Q: What does optB88-vdW//rev-vdW-DF2 give for RhCl(PF3)2* → RhCl(PF3)* + PF3* on CH3-precovered Rh(211) (7.9 CH3/nm²) (surface cell area 1.78 nm²) (remark: the same calculation in rev-vdW-DF2 missed its lab check on clean surfaces' barriers; the layer rearranges into a higher form than its reference, and a lower one may exist; the search may have missed a lower arrangement of the layer; only an estimate, as no saddle converged)?
A: The energy of the transition state relative to the gas-phase reactant is -0.68 eV.

Q: What does r2SCAN molecular dynamics give for the recoil ejection of Si from the surface of Si(100)-(2×1), with one Br on each dimer atom (kick along the outward normal to the Si atom, which has 4 Si-Si bonds to the surface and lies 3.31 Å below the highest atom, 1.18 nm² cell at 0 K, one trajectory after a recoil of 17.93 eV)?
A: The rise of the Si (at 4.92 fs) is 0.54 Å, the rise of the Si (at 10.21 fs) is 1.07 Å, the rise of the Si (at 14.98 fs) is 1.52 Å, the rise of the Si (at 21.01 fs) is 2.05 Å, the rise of the Si (at 27.65 fs) is 2.57 Å and the rise of the Si (at 35.64 fs) is 3.08 Å.

Q: What does PBE0-D3(BJ) on r2SCAN+rVV10 geometries give for one triplet O2 molecule in amorphous Ga2O3 (at one cell's lowest site, centred 2.08 Å from the nearest atom of the undisturbed glass, closest contact O to O 2.57 Å) (remark: not checked against measurements; a learned potential made the glass; the search can miss sites where the gas takes an electron or reacts)?
A: The solution energy (from the free gas, negative if bound) is 0.79 eV.

Task: estimate the RPBE//r2SCAN+rVV10 result for the reaction Mn(THF)2* + 2 Cl* → Mn vacancy + MnCl2(THF)2(g) at a top Mn atom (originally bonded to 5 Cl) on (10-14) surface of MnCl2 (1.58 nm² surface cell) (remark: not checked against measurements; a state may be metastable).
Answer: desorption energy of the etch product -0.05 eV

Q: What does r²SCAN give for an O atom (bonded to 1 Ti at 1.97 Å and 2 Zr at 2.09 to 2.10 Å; 0.4 Å from the defect's centre; 2.0 Å into the amorphous ZrO2 from the electrode's outer plane) at an O vacancy (2.0 Å into the amorphous ZrO2 from the electrode's outer plane) in a stack of TiN(001)/a-ZrO2/TiN(001) stack with 5.2 extra O atoms per nm² (remark: one small model of the interface; includes a wider rearrangement of the stack; atoms move off their sites; the defect has rebonded away from its first site)?
A: The Bader charge of O (ground state) is -1.32 e and the gain of electrons on the atom with a core hole (in the bands within about 1 eV of the Fermi level) is 0.00.

Q: What does LAK on r2SCAN geometries give for a Ga atom (bonded to 4 O; 3.23 Å from the defect) at an O vacancy holding one H (charge -1; as H on metal; the missing O was bonded to 2 Ga and 1 Zn; nearest metals Ga at 1.4 Å, Ga at 1.8 Å, Zn at 2.8 Å, Ga at 3.2 Å and Ga at 3.3 Å) in amorphous Ga-Zn oxide (Ga:Zn = 5:1) (remark: such values missed their lab check; a learned potential made the glass; metals trap two of the electrons)?
A: The quadrupole coupling C_Q of ⁷¹Ga is 7.9 MHz.

Q: What does DD-PBE0 on HSE06 geometries give for Hf-site Sn complexed with Hf-site Ti (Sn(Hf)–Ti(Hf)) in m-HfO2 (charge +1, spin 1/2, about C1 symmetry, nucleus: Ti with 7 O at 1.89 to 2.24 Å, part of the defect, 2.06 Å from the atom with the most spin) (remark: transition-metal guests' couplings missed their lab check; much of the isotropic part may be the PAW potential's error; the orbital term is left out, and may be large)?
A: The isotropic ⁴⁷Ti hyperfine coupling a is 3.24 MHz.

Q: What does HSE give for Al on the N site (Al(N)) in wurtzite AlN (space group P6_3mc, hexagonal) (N↑ − N↓ equivalent to 0 μB at q = +4 and 1 μB at q = +3) (remark: the same atoms are lower as another defect; one charge is never the lowest (negative U); an unsure charge correction)?
A: The mass-weighted displacement ΔQ between the charge states (+4/+3) is 5.12 amu^½ Å and the largest displacement of an atom between the charge states (+4/+3) is 0.75 Å.

Q: What does LAK on r2SCAN geometries give for a Zn atom (bonded to 5 O; 3.93 Å from the defect) at an O vacancy holding one H (charge -1; as H on metal; the missing O was bonded to 3 In and 1 Zn; nearest metals In at 2.0 Å, In at 2.0 Å, Zn at 2.3 Å, In at 2.5 Å and In at 3.7 Å) in amorphous In-Ga-Zn-O (In:Ga:Zn = 5:1:3) (remark: such values missed their lab check; a learned potential made the glass; it may ionize in a larger cell; metals trap two of the electrons, and in HSE06 such forms are almost never as stable as charge +1)?
A: The quadrupole coupling C_Q of ⁶⁷Zn is 17.0 MHz.

Task: estimate the transition-state theory on r2SCAN+rVV10 result for one Kr atom in La2Si2O7 with an amorphous structure (at one cell's bottleneck, in a ring of 5 La and 5 O atoms, centred 1.63 Å from the nearest atom of the undisturbed glass, closest contact Kr to O 2.67 Å) (remark: not checked against measurements; a learned potential made the glass; bonds of the glass change; a lower path may be missing; the top is approximate, as no saddle converged; uncertain by an order of magnitude or more; a real film may be far more permeable).
Answer: log10 of the permeability in mol/(m s Pa) (that cell's, dilute gas, 25 °C) -71.8, log10 of the permeability in mol/(m s Pa) (that cell's, dilute gas, 200 °C) -50.6, log10 of the permeability in mol/(m s Pa) (that cell's, dilute gas, 400 °C) -39.8 and log10 of the permeability in mol/(m s Pa) (that cell's, dilute gas, 900 °C) -28.9

Task: estimate the r2SCAN+rVV10 result for a surface Ta atom (bonded to 4 N, and to O and C of the adsorbate; 0.5 Å below the adsorbate-free surface's top heavy atom; one of 2 alike) beside intact adsorbed CO2 on bare cubic TaN(100), distorted (coverage 0.65 per nm²) (remark: the thin slab distorts; the surface is metastable, as it has a lower form; a bond of the surface opens).
Answer: shortest bond length Ta-N 2.23 Å, longest bond length Ta-N 2.34 Å, bond length Ta-O (to the adsorbate) 1.97 Å and bond length Ta-C (to the adsorbate) 2.27 Å

Task: estimate the PBEsol on r2SCAN geometries result for one impact of a neutral 25 eV Cl atom on rearranged form of bare β-Si3N4(0001) (incident along the normal, on a line that passes 1.78 Å from N 0.8 Å below the top and 0.46 Å from Si 1.9 Å below the top, slab at 0 K, at the moment of the greatest force on the projectile) (remark: not checked against measurements; one trajectory, not a mean).
Answer: potential energy (relative to the slab at rest and the projectile far away) 12.87 eV

Task: estimate the r2SCAN+rVV10//rev-vdW-DF2 result for the dissociation of adsorbed CH3N(CH3)CH2CHN(CH3)CH3 into adsorbed CH3N(CH3)CH2CH and N(CH3)2 on Ni/Si-terminated NiSi(010) (lattice parameters b < a < c) (remark: not checked against measurements).
Answer: reaction energy (each species adsorbed separately) -0.85 eV

Task: estimate the r2SCAN-D4//ωB97X-D3(BJ) result for the gas-phase dissociative electron attachment e⁻ + La(OH)(OEt)2 → La(OH)(OEt) + OEt⁻ (remark: not checked against measurements).
Answer: thermochemical threshold energy at 0 K 2.86 eV

Q: What does HSE give for interstitial Au (Au(i)) in orthorhombic Sb2S3 (remark: a lower state may be missing; spin-orbit coupling matters here, and is left out; less sure for a partly filled d or f shell; this method missed its lab check)?
A: The transition level above valence band (+1/-1) is 1.28 eV and the transition level below conduction band (+1/-1) is 0.56 eV.

Task: estimate the RPBE result for a bismuth cluster of 4 atoms on Ru(0001) precovered with a complete H layer in fcc threefold hollows (most stable cluster geometry obtained, surface reaction not included) (remark: the same calculation in r2SCAN+rVV10 missed its lab check; includes the adatoms' reaction with the surface's H).
Answer: binding energy per atom against isolated adatoms (positive if bound) -0.18 eV and energy to detach one atom as an isolated adatom -0.40 eV

Task: estimate the HISS result for H interstitial in amorphous In-Sn-Zn-O (In:Sn:Zn = 1:1:1) (mean value over the sites) (remark: a learned potential made the glass; leaves out levels buried in the valence band, so may be too shallow).
Answer: filled Kohn-Sham level of H relative to the conduction band minimum (charge -1) -2.44 eV

Q: What does GGA-PBEsol give for rhenium diffusing through bulk iridium (remark: the same calculation in r2SCAN missed its lab check)?
A: The energy of the substitutional Re above the most stable state of Re there is 0.00 eV.

Q: What does LDA on r2SCAN+rVV10 geometries give for a freestanding ZrO2 membrane with (011) faces and 10 cation layers, derived from the polar oIII polymorph (Pca2_1) (polar axis along c, clean surfaces) (remark: not checked against measurements)?
A: The energy of the crystal that it was cut from relative to the bulk monoclinic (P21/c) phase is 40.1 meV per cation.

Q: What does HSE give for Ge-site Cd (Cd(Ge)) in rutile GeO2 (space group P4_2/mnm, tetragonal) (most stable geometry for each charge state) (remark: not checked against measurements)?
A: The relaxation volume (charge -1, Fermi level at the valence band top) is 13.7 Å³ and the relaxation volume (charge -1, Fermi level at the conduction band bottom) is 5.2 Å³.

Task: estimate the r2SCAN on HSE06 geometries result for Al-site Ca complexed with O-site F (Ca(Al)–F(O)) in alpha-Al2O3 (space group R-3c, rhombohedral) (charge +1, spin 1/2, about C1 symmetry, nucleus: O with 3 Al at 1.86 to 1.95 Å, 1 O at 2.12 Å and 1 Ca at 2.13 Å, 2.12 Å from the atom with the most spin) (remark: in a test radical the isotropic part was over 25% off the all-electron value).
Answer: isotropic ¹⁷O hyperfine coupling a -83.0 MHz and axial ¹⁷O hyperfine coupling b (A∥ = a + 2b) -67.4 MHz

Task: estimate the HSE result for Si-site Pd (Pd(Si)) in zinc-blende Si0.5Ge0.5 (an ordered alloy, charge -1, spin 1/2, about C1 symmetry, nucleus: Ge with 3 Si at 2.38 to 2.41 Å and 1 Pd at 2.42 Å, 2.42 Å from the atom with the most spin) (remark: not the lowest state that a search found; the ground state is unsure; sensitive to the k-mesh; rough, as it's sensitive to the k-mesh; the isotropic part lacks core polarization).
Answer: principal ⁷³Ge hyperfine value (smallest in size) -92.5 MHz, principal ⁷³Ge hyperfine value (middle in size) -93.1 MHz and principal ⁷³Ge hyperfine value (largest in size) -122 MHz

Task: estimate the transition-state theory on r2SCAN+rVV10 result for a W adatom on Mg(0001) (remark: this method missed its lab check on barriers; the adatom is metastable, as it's lower once it enters or rearranges the surface; only a scale, as the barrier is under 3 kT).
Answer: rate per path of hopping in the easiest direction (25 °C) 1.5e+11 s⁻¹, rate per path of hopping in the easiest direction (100 °C) 2.3e+11 s⁻¹, rate per path of hopping in the easiest direction (250 °C) 3.8e+11 s⁻¹ and rate per path of hopping in the easiest direction (400 °C) 5e+11 s⁻¹

Q: What does r2SCAN+rVV10 give for the ligand transfer F* + GaCl3 → Cl* + GaFCl2, which hands Cl to a top In atom (originally bonded to 6 F) on (01-12) surface of InF3 (1.17 nm² surface cell) (remark: this method missed its lab check on barriers; a higher saddle may lie on the way; a more strongly bound state lies off this path)?
A: The overall barrier (largest rise from any state to a later one, desorption included) is 1.85 eV.